According to DFT (r2SCAN), Al₄Ag (101) in No. 139 (thickness t = 8.5 Å) has a work function Φ of 4.0 eV. According to TM, neutral Va_Bi in Bi₂YbO₄I in No. 123 (32-atom supercell) has an electronic DOS in a window of about ±0.4 eV centered on the Fermi energy of 0.866 states/eV per atom. According to DFT (r2SCAN), neutral Hᵢ in zinc-blende beryllium polonide (32-atom supercell) (remark: doubtful) has a maximum spin magnetic moment on a single atom of 0.579 μB. At the LDA+U level, neutral Va_F (next to 1 Ni) in a sheet of Bi₂NiF₈ (33-atom supercell) (remark: doubtful) shows an ionization energy of 5.5 eV. At the r2SCAN+rVV10 level, Cd_Al (site 5 of 5) in Al₅Cu₃NiCo in No. 99 (on 1 of 20 sublattice sites) shows an electronic DOS in a window of about ±0.4 eV centered on the Fermi energy of 0.220 states/eV per atom, a spin polarisation of the electronic states near the Fermi level of 6.08 %, a net spin magnetisation per cell of 2.612 μB and a maximum spin magnetic moment on a single atom of 0.856 μB. At the r2SCAN+rVV10 level, FeVSb (101̄0) in No. 194 (thickness t = 11.3 Å) (remark: doubtful: it includes the strain energy of another functional's geometry) shows a surface energy per unit area of 1.1 J m⁻². According to hybrid DFT (HSE06), WYC₂ in No. 62 has an electronic DOS in a window of about ±0.4 eV centered on the Fermi energy of 0.255 states/eV per atom. According to TASK, Cd_V in V₂SiO₅ in No. 141 (on 1 of 8 sublattice sites) has a net spin magnetisation per cell of 13 μB and a maximum spin magnetic moment on a single atom of 2.109 μB. According to DFT (r2SCAN), InSm₃N in No. 221 has an electronic DOS in a window of about ±0.4 eV centered on the Fermi energy of 1.986 states/eV per atom, a spin polarisation of the electronic states near the Fermi level of 68.62 % and a maximum spin magnetic moment on a single atom of 5.362 μB. According to DFT-PBEsol, Li substituting for Pd (site 2 of 3) in La2Pd4AgSi3 in P-4m2 (1 in 16) has an electronic DOS in a window of about ±0.4 eV centered on the Fermi energy of 0.578 states/eV per atom. According to DFT (r2SCAN), the (101) surface of Zr5Ag in P4/mmm (9.2 Å film) has an electronic DOS in a window of about ±0.2 eV centered on the Fermi energy of 1.094 states/eV per atom. According to hybrid DFT (HSE06), Sb_Si (site 4 of 4) in Sn₄Si₄CGe₇ in No. 1 (on 1 of 8 sublattice sites) has a calculated HOMO-LUMO energy gap ΔEHL of 0.000 eV. At the DFT-PBEsol level, a neutral C interstitial in Cr2Pd9Sb in P4/mmm (24-atom cell, from the pure elements) shows an energy of formation of 1.8 eV. According to hybrid DFT (HSE06), WVNbTa (110) in No. 216 (thickness t = 4.5 Å) has a work function Φ of 4.6 eV. At the r2SCAN+rVV10 level, Co substituting for Sn in cubic BaSnO3 in Pm-3m (1 in 8) shows a substitution energy of 3.7 eV. At the DD-r2SCANH level, Ba₃SiO₅ (tribarium silicate) in No. 215 shows a strong-absorption onset (α = 10 μm⁻¹) of 7.456 eV, a power reflection coefficient at 589 nm of 7.207 %, a n at 589 nm of 1.734, an optical constant k at λ = 589 nm of 0.000, a n at 193 nm of 2.035 and an optical constant k at λ = 193 nm of 0.049.